First-principles data

With r2SCAN, we obtain for Fe2Pd3Pt in Cmcm, no. 63 a per-atom electron population of the occupied Fe(3d) states of 6.4, a centroid of the occupied Fe 3d PDOS (EF = 0) of -3.72 eV, a per-atom electron population of the occupied Pd(4d) states of 9.3, a centroid of the occupied Pd 4d PDOS (EF = 0) of -3.01 eV, a per-atom electron population of the occupied Pt(5d) states of 9.1 and a centroid of the occupied Pt 5d PDOS (EF = 0) of -3.54 eV. With r2SCAN+rVV10, we obtain for C14H12N4O4 in Pc, no. 7 a per-atom electron population of the occupied C(2p) states of 2.7, a DOS-weighted average of E − E_VBM over occupied C 2p states of -4.66 eV, a per-atom electron population of the occupied H(1s) states of 0.6, a DOS-weighted average of E − E_VBM over occupied H 1s states of -6.02 eV, a per-atom electron population of the occupied O(2p) states of 4.5 and a DOS-weighted average of E − E_VBM over occupied O 2p states of -3.27 eV. With r2SCAN, we obtain for WMnP in Pnma, no. 62 a per-atom electron population of the occupied W(5d) states of 5.3, a centroid of the occupied W 5d PDOS (EF = 0) of -3.45 eV, a per-atom electron population of the occupied Mn(3d) states of 5.9, a centroid of the occupied Mn 3d PDOS (EF = 0) of -2.65 eV, a per-atom electron population of the occupied P(3p) states of 3.6 and a centroid of the occupied P 3p PDOS (EF = 0) of -6.10 eV. With r2SCAN+U, we obtain for ScZrMoO6 in P42nm, no. 102 a per-atom electron population of the occupied O(2p) states of 4.9 and a DOS-weighted average of E − E_VBM over occupied O 2p states of -3.25 eV. Calculations on Ba2YSe3 in C2/m, no. 12 with r2SCAN+rVV10 yield a per-atom electron population of the occupied Ba(5p) states of 6.0, a centroid of the occupied Ba 5p PDOS (EF = 0) of -14.44 eV, a per-atom electron population of the occupied Y(4d) states of 1.9, a per-atom electron population of the occupied Se(4p) states of 5.1 and a centroid of the occupied Se 4p PDOS (EF = 0) of -4.11 eV. With r2SCAN, we obtain for Ba6PtRu2O12Cl2 in P-3m1 a per-atom electron population of the occupied O(2p) states of 5.0, a DOS-weighted average of E − E_VBM over occupied O 2p states of -2.95 eV, a per-atom electron population of the occupied Cl(3p) states of 5.8 and a DOS-weighted average of E − E_VBM over occupied Cl 3p states of -3.32 eV. With r2SCAN+rVV10, we obtain for Cs2GeB4S9 in C2 a per-atom electron population of the occupied S(3p) states of 4.4 and a DOS-weighted average of E − E_VBM over occupied S 3p states of -2.72 eV. With r2SCAN, we obtain for VWCr3 in Cmcm a per-atom electron population of the occupied V(3d) states of 3.8, a centroid of the occupied V 3d PDOS (EF = 0) of -1.78 eV, a per-atom electron population of the occupied W(5d) states of 5.0, a centroid of the occupied W 5d PDOS (EF = 0) of -2.67 eV, a per-atom electron population of the occupied Cr(3d) states of 5.1 and a centroid of the occupied Cr 3d PDOS (EF = 0) of -2.01 eV. Calculations on Ti2TaFe3 in P4/mmm, no. 123 with r2SCAN yield a per-atom electron population of the occupied Ti(3d) states of 2.9, a centroid of the occupied Ti 3d PDOS (EF = 0) of -2.17 eV, a per-atom electron population of the occupied Ta(5d) states of 4.1, a centroid of the occupied Ta 5d PDOS (EF = 0) of -3.04 eV, a per-atom electron population of the occupied Fe(3d) states of 6.9 and a centroid of the occupied Fe 3d PDOS (EF = 0) of -2.06 eV. Calculations on Ti2Si in P63/mmc, no. 194 with r2SCAN yield a per-atom electron population of the occupied Ti(3d) states of 3.0, a centroid of the occupied Ti 3d PDOS (EF = 0) of -1.71 eV, a per-atom electron population of the occupied Si(3p) states of 3.2 and a centroid of the occupied Si 3p PDOS (EF = 0) of -3.39 eV. With r2SCAN, we obtain for Y2Co3Ga in P63/mmc a per-atom electron population of the occupied Y(4d) states of 2.3, a centroid of the occupied Y 4d PDOS (EF = 0) of -2.31 eV, a per-atom electron population of the occupied Co(3d) states of 7.7, a centroid of the occupied Co 3d PDOS (EF = 0) of -2.47 eV, a per-atom electron population of the occupied Ga(4s) states of 1.2 and a centroid of the occupied Ga 4s PDOS (EF = 0) of -6.96 eV. Calculations on Hf2CoRhAs2 in Pm, no. 6 with r2SCAN yield a per-atom electron population of the occupied As(4s) states of 1.5, a DOS-weighted average of E − E_VBM over occupied As 4s states of -11.80 eV, a per-atom electron population of the occupied As(4p) states of 3.8 and a DOS-weighted average of E − E_VBM over occupied As 4p states of -3.98 eV.